Simulation summary

La10Mg5Ga2Ge3O29 (space group P1) was studied in r²SCAN+U, where its net spin moment equals 0.00 μB per atom. Within r²SCANh, TlCuMg17Cd5S24 (space group P1) is found to have a calculated bandgap of 1.77 eV. Within r²SCAN, NiGa2 (space group Pmm2) is found to have a mean atomic volume of 14.6 Å3/atom. La16Ga8AsN23 (space group P2) was studied in r²SCAN+rVV10, where its ρ_calc equals 6.87 g/cm³, its decomposition energy (negative if stable) equals 57 meV atom⁻¹ and its crystal binding energy relative to isolated atoms equals 5.56 eV/atom. NaSc6HfTa2C6F6 (space group C2/m) was studied in r²SCAN, where its net spin moment equals 0.00 μB per atom. Within HSE06, La24V7O45(BO3) (space group Pm) is found to have a ρ_calc of 5.82 g/cm³ and a decomposition energy (negative if stable) of 61 meV atom⁻¹. Ti6PdGe (space group Pm-3) was studied in r²SCAN (remark: the magnetic order is undecided), where its net spin moment equals 0.07 μB per atom. La4Ir3 (space group I-43d) was studied in r²SCAN+rVV10, where its ΔEf equals -0.72 eV/atom. Within r²SCAN, Er8Os5Cu3 (space group P4/mmm) is found to have a ΔEf of -0.31 eV/atom. Ba3Hf5O13 (space group Pmma) was studied in r²SCAN, where its mean atomic volume equals 14.3 Å3/atom. AgCuAl2Te4 (space group I-4) was studied in HSE06+D3, where its ΔEf equals -0.39 eV/atom. La10Ir23(10-13) (space group P-3m1) (slab: large) was studied in RPBE, where its energy of nitrogen adsorption with the revised Perdew–Burke–Ernzerhof (RPBE) functional equals -1.02 eV, its energy of oxygen adsorption with the revised Perdew–Burke–Ernzerhof (RPBE) functional equals -0.79 eV and its DFT-RPBE ΔΔE_ads(N − O) equals -0.23 eV.